DFT results

In3AlP2As2 [C2, #5]; DFT-LDA; formation energy -0.29 eV/atom
HfMo3N4 [P-3m1, #164]; GGA-PBEsol; formation energy -0.84 eV/atom
Pd3AuInSn [P3m1]; MACE-MPA-0 (machine-learned potential); formation energy -0.44 eV/atom
rock-salt LaN [Fm-3m]; WC; formation energy -1.36 eV/atom; vs experimental value: formation enthalpy = -299.4 kJ/mol (298 K)
In4N3P [P3m1]; GGA-PBEsol; formation energy 0.07 eV/atom
Sc2InAl3Cd3O12 [Cm, #8]; GGA-PBEsol; formation energy -2.42 eV/atom
InB7N8 [P-6m2, #187]; DFT-LDA (remark: doubtful: it includes the strain energy of another functional's geometry); formation energy -0.27 eV/atom
CdSiN2 [P-6m2, #187]; MACE-MPA-0 (machine-learned potential); formation energy 0.60 eV/atom
HfV [P-6m2, #187]; GGA-PBEsol; formation energy 0.39 eV/atom
GdRh4Sn2Ge4 [I-42m, #121]; PBE+U; formation energy -0.57 eV/atom
CdBe4Au3 [R3, #146]; r²SCAN; formation energy -0.02 eV/atom
Ni2OSe [R-3m]; revPBE; formation energy -0.12 eV/atom
In4GaP2As3 [R3m, #160]; GGA-PBE; formation energy -0.25 eV/atom
La2AlRuSe6 [P4/mmm]; MACE-MPA-0 (machine-learned potential); formation energy -0.90 eV/atom
Au2Ag3Pd3In2 [Pm, #6], ordered, space group Pm, 67% unlike pairs; PET-OMAD-S (machine-learned potential); formation energy -0.09 eV/atom
ScInAl2N4 [P1, #1], ordered, space group P1, 67% unlike pairs; GGA-PBE; formation energy -1.03 eV/atom
TaVC2 [P4/mmm, #123]; PET-OMAD-S (machine-learned potential); formation energy -0.56 eV/atom
W5Co3Pt2 [P4/mmm]; rev-vdW-DF2 (remark: doubtful: it includes the strain energy of another functional's geometry); formation energy -0.07 eV/atom
Ni2GeSi [P21]; GGA-PBEsol; formation energy -0.34 eV/atom
Th3Ge2 [P4/mbm, #127]; GGA-PBEsol; formation energy -0.73 eV/atom
MnNb2O6 [P42/mnm, #136]; r²SCAN (remark: doubtful: it includes the strain energy of another functional's geometry); formation energy -2.63 eV/atom
GaAl2Sb3 [Imm2, #44]; r²SCAN; formation energy -0.24 eV/atom
Sn2WSiO8 [R3m, #160]; GGA-PBEsol; formation energy -1.84 eV/atom
TiNiGe2 [Pmn21, #31]; SCAN (remark: doubtful: it includes the strain energy of another functional's geometry); formation energy -0.38 eV/atom